First-principles data

[transition-state theory on r2SCAN+rVV10] amorphous HfO2 with 6.7 OH/nm², reaction Hf(NMe2)4 → HfC8H24N4(H)* (in which the surface's O-H bond parts, with what it took from the surface in brackets; Hf(NMe2)4 = tetrakis(dimethylamido)hafnium) at a full inhibitor layer of FC6H4NH2 (bound by FC6H4NH2 + OH* → C6H5NF* + H2O; 3.3 per nm²), 1.19 nm² supercell, gas pressure 10 Pa (remark: not checked against measurements; one patch of a glass that a learned potential made; with estimated vibrations): lg(A/s⁻¹) for the forward reaction of the adsorbed reactant, T = 250 °C = 9.6, common logarithm of the forward reaction rate coefficient (per second, from the adsorbed state) at 250 °C = 6.5
[transition-state theory on optB88-vdW//r2SCAN+rVV10] bare TiN(100), hydridodimethylaluminium adsorbed on a full inhibitor layer of butanethiol (bound by BuSH → C4H9S* + ½ H2; 5.6 per nm²), 1.78 nm² cell (remark: not checked against measurements; its electronic state is in doubt; the reference layer relaxed to a lower form; with estimated vibrations): lg(k_des/s⁻¹), molecular desorption, T = 150 °C = 12.0, lg(k_des/s⁻¹), molecular desorption, T = 250 °C = 12.7
[r2SCAN+rVV10] amorphous SiO2 with 4.1 OH per nm², carrying the product of O-H* + Mo(MeCp)(CO)2(NO) → O-Mo(CO)2(NO)* + MeCpH, reaction Mo(CO)2(NO)* + H2 → Mo(CO)(NO)(H2)* + CO, 1.45 nm² cell (remark: not checked against measurements; one patch of a glass that a learned potential made; the slab has a lower form): ΔE, separated reactants → adsorbed products = 1.13 eV, overall energy change of reaction from isolated reactants to isolated products = 1.46 eV, E_des of the gaseous product = 0.33 eV
[rev-vdW-DF2//r2SCAN+rVV10] clean (110) facet of W, reaction [C8H18O3P]* + MoCl5 → Cl* + [C8H18O3P]MoCl4* at a full inhibitor layer of octylphosphonic acid (bound by OctPO3H2 → PC8H18O3* + ½ H2; 5.4 per nm²), less one molecule per cell,, 1.48 nm² of surface per supercell (remark: not checked against measurements; the reference layer relaxed to a lower form): ΔE, separated reactants → adsorbed products = -1.59 eV